Computed values

compound; symmetry; system; method; remark; result
yttrium manganese iron oxide (Y2MnFeO6); P2_1/c; -; r2SCAN+U; -; "density 5.65 g/cm³; energy above competing phases 17 meV/atom"
MoFeCo4Ga2; P4/mmm; -; r²SCAN; -; magnetic moment 1.00 μB/atom
Cr2O5 (dichromium pentoxide); C2/c; -; r2SCAN+U; -; "density 3.49 g/cm³; states at Fermi level 0.05 per eV per atom"
Li5GaPb intermetallic; R3m; -; r²SCAN; -; formation energy -0.33 eV/atom
Mg5Pt2Sn intermetallic; R-3m; -; r²SCAN; -; magnetic moment 0.00 μB/atom
titanium vanadium bromide (Ti2VBr6); Pnn2; -; r2SCAN+rVV10; the magnetic order is undecided; "largest atomic moment 2.57 μB; magnetisation 0.15 T; lead of parallel spins over the best other order -46.6 meV per magnetic atom"
Pd2PtCu intermetallic; Imma; -; r²SCAN; -; magnetic moment 0.00 μB/atom
copper platinum gold sulfide (CuPt2AuS3); Imma; -; r2SCAN+rVV10; -; volume 20.3 Å³/atom
Na2BiSb; P21/c; -; r2SCAN+rVV10; -; magnetic moment 0.00 μB/atom
GeS2 (germanium disulfide); I-42d; -; a fit to the RPA's screening (on r2SCAN's bands); -; inverse range of the screening 1.22 Å⁻¹
K2Cu2ThS4; C2/m; -; r²SCAN; -; formation energy -1.43 eV/atom
calcium platinum germanide (CaPtGe); P2_13; -; r²SCAN; -; "density 7.59 g/cm³; energy above competing phases 37 meV/atom; cohesive energy 4.82 eV/atom; states at Fermi level 0.19 per eV per atom"
zirconium niobium boride (ZrNb2B2); Pmmn; NM calculation; r²SCAN; -; formation energy -0.65 eV/atom
chromium vanadium oxide (Cr2VO6); P-1; -; r2SCAN+U; the magnetic order is undecided; magnetic moment 0.56 μB/atom
Li2EuYbSb2; Pmn21; -; r²SCAN; -; "shear modulus 30.7 GPa; Young's modulus 73 GPa"
BaAgSn3 intermetallic; I4mm; -; r²SCAN; -; "density 6.88 g/cm³; energy above competing phases -18 meV/atom; cohesive energy 3.38 eV/atom; states at Fermi level 0.24 per eV per atom"
TlAlF4; C2/c; -; HSE; -; calculated least direct gap 5.60 eV
OsSbSe; P2_13; -; GGA-PBE; -; volume 20.5 Å³/atom
ZnSc2Te4 spinel; -; -; r2SCAN+rVV10; -; formation energy -1.17 eV/atom
LuZnAsO; P4/nmm; -; HSE; -; "calculated least direct gap 1.71 eV; density 8.18 g/cm³"
ScZrAl2; P4/mmm; -; r²SCAN; -; "density 4.11 g/cm³; cohesive energy 4.68 eV/atom; states at Fermi level 0.71 per eV per atom"
NH4FeS2; C2/c; -; r2SCAN+rVV10; -; formation energy -0.47 eV/atom
barium lanthanum antimonide (BaLaSb3); Fmmm; -; GGA-PBE; -; "density 6.09 g/cm³; energy above competing phases 75 meV/atom; cohesive energy 3.72 eV/atom; states at Fermi level 0.44 per eV per atom"
H5P3O10; P1; -; r²SCAN; -; magnetic moment 0.00 μB/atom
CuB6S3; R-3; -; GGA-PBE; -; formation energy -0.01 eV/atom
cobalt iron oxide (CoFe3O6); Pc; -; r2SCAN+U; -; "largest atomic moment 3.89 μB; magnetisation 0.00 T; lead of parallel spins over the best other order -201 meV per magnetic atom"
lanthanum magnesium silicide (La2MgSi2); P4/mbm; -; r²SCAN; -; "density 4.66 g/cm³; energy above competing phases -71 meV/atom; cohesive energy 4.51 eV/atom; states at Fermi level 0.37 per eV per atom"
FeOBr (iron oxybromide); Pca2_1; -; r2SCAN+rVV10; -; formation energy -1.20 eV/atom
Cs3OCl; I4/mcm; -; GGA-PBEsol; -; formation energy -1.40 eV/atom
pyrite-type silicon diarsenide; Pa-3; -; r2SCAN+rVV10; -; magnetic moment 0.00 μB/atom
lanthanum actinium silver arsenide (LaAcAg2As4); Cm; -; r2SCAN+rVV10; -; magnetic moment 0.00 μB/atom
lithium silver telluride (LiAg3Te2); P-1; -; r2SCAN+rVV10; -; formation energy -0.33 eV/atom